{"compound": "Sb4Se3Te3", "space_group": "#10", "system": "2D sheet, 1 layer", "method": "rev-vdW-DF2", "conduction band minimum below the vacuum level [eV]": 4.95}
{"compound": "SnSi3", "space_group": "P3m1", "system": "(11-20) surface, 4.1 Å film, hydrogen-capped", "method": "DFT (PBE)", "calculated bandgap [eV]": 2.64}
{"compound": "Co", "system": "(001) surface slab, about 9 Å thick, with Cu for the outermost Co", "method": "RPBE", "DOS within ~0.2 eV of EF [states/eV per atom]": 0.950, "spin polarization P close to the Fermi level [%]": -66.96, "largest on-site spin moment [μ_B]": 1.653}
{"compound": "Pd", "space_group": "#225", "system": "Cu_Pd center, 1 in 27", "method": "optB86b-vdW", "remark": "doubtful: it includes the strain energy of another functional's geometry", "substitution energy [eV]": -0.29}
{"compound": "K2PtF6", "space_group": "P-3m1", "method": "HSE06@PBE", "calculated widest gap in the density of states around EF [eV]": 4.849, "calculated highest occupied to lowest unoccupied eigenvalue gap [eV]": 4.849}
{"compound": "O3-CrKS2", "method": "DFT (PBEsol)", "heat of formation [eV/atom]": -0.97}
{"compound": "β-Ge3N4", "space_group": "P63/m", "system": "(0001) surface, 7.8 Å film", "method": "HSE06@PBE", "conduction band minimum below the vacuum level [eV]": 4.92}
{"compound": "KRb2Bi", "space_group": "F-43m", "method": "DFT (PBE)", "bulk modulus B0 [GPa]": 10}
{"compound": "Nb5Se4", "space_group": "#87", "system": "neutral V_Nb center (7-fold site), 27-atom cell", "method": "GFN1-xTB (tight binding)", "DOS within ~0.4 eV of EF [states/eV per atom]": 1.423}
{"compound": "NbSe2", "system": "neutral V_Nb center in a sheet, 36-atom cell", "method": "DFT-LDA", "calculated highest occupied to lowest unoccupied eigenvalue gap [eV]": 0.000}
{"compound": "Pt2SSe2Te", "space_group": "P3m1", "system": "P substituting for S, 1 in 4", "method": "PBE+D3(BJ)", "unit cell dimension a [Å]": 3.798, "unit-cell edge length c [Å]": 9.518, "⟨dNN⟩ (dopant site, 3-fold coordination) [Å]": 2.446, "per-atom volume change ΔV/V0 [%]": -0.616}
{"compound": "B2 AuMg", "method": "DFT (PBE)", "DOS within ~0.2 eV of EF [states/eV per atom]": 0.289, "mean Fermi velocity ⟨vF⟩ [10⁵ m/s]": 13.37}
{"compound": "alpha-cristobalite SiO2", "system": "(001) surface plane, 8.8 Å film", "method": "rigid-ion Morse (force field)", "surface energy γ [J m⁻²]": 2.27, "expt.": "SiO2 (phase not stated): mean surface energy 0.307 J/m² (silica)"}
{"compound": "Si5C2Ge3", "space_group": "#8", "method": "DFT (PBEsol)", "DOS within ~0.4 eV of EF [states/eV per atom]": 0.190}
{"compound": "SnTaSi8C10", "space_group": "#6", "method": "DFT (PBE)", "heat of formation [eV/atom]": -0.01}
{"compound": "SnIrO4", "space_group": "#65", "system": "(100) surface plane, 10.0 Å film", "method": "DFT (PBE)", "average nearest-neighbour interatomic distance [Å]": 1.999, "slab thickness between the outermost nuclei [Å]": 9.283, "minimum interatomic distance [Å]": 1.971}
{"compound": "TeS3", "space_group": "Im-3m", "method": "DFT (PBE)", "DOS within ~0.4 eV of EF [states/eV per atom]": 0.626}
{"compound": "TiHfO4", "space_group": "#88", "method": "WC", "remark": "doubtful: it includes the strain energy of another functional's geometry", "enthalpy of mixing ΔH_mix from the P42/nmc end members HfO2 and TiO2 [meV per atom]": -62.96}
{"compound": "AlGdO3", "space_group": "#167", "method": "PW91", "net spin moment [Bohr magnetons per atom]": 1.40}
{"compound": "Hf2SSeTe2", "space_group": "#156", "system": "P_S center, 1 in 4", "method": "optB88-vdW", "DOS within ~0.4 eV of EF [states/eV per atom]": 0.200}
{"compound": "Na3CsO2", "space_group": "#12", "system": "(100) surface plane, 13.4 Å film", "method": "DFT (PBEsol)", "conduction band minimum below the vacuum level [eV]": 1.52}
{"compound": "SnSSe", "space_group": "#12", "system": "2D sheet, 3 layers", "method": "HSE06@PBE", "conduction band minimum below the vacuum level [eV]": 5.08}
{"compound": "AlIn2P2Sb", "space_group": "#44", "system": "(100) surface plane, 10.5 Å film", "method": "DFT (PBEsol)", "conduction band minimum below the vacuum level [eV]": 4.29}
{"compound": "GeSiN2O", "space_group": "#8", "method": "DFT (PBE)", "remark": "doubtful: it includes the strain energy of another functional's geometry", "heat of formation [eV/atom]": -1.06}